BiGaO3 (R3c); r2SCANh; computed electronic band gap: 4.29 eV
In2PAs (P3m1); DFT-PBE; a: 4.276 Å; lattice parameter c: 7.029 Å; theoretical density: 5.007 g/cc; mean nearest-neighbour (NN) spacing: 2.604 Å; shortest nearest-neighbor distance: 2.586 Å
ZrHfSeO5, atomically thin sheet; HSEsol (remark: doubtful); ionization energy: 5.54 eV
(100)-oriented orthorhombic PtGe surface, 8.6 Å thick film; DFT-r2SCAN (remark: doubtful: it includes the strain energy of another functional's geometry); surface energy: 1.39 J/m2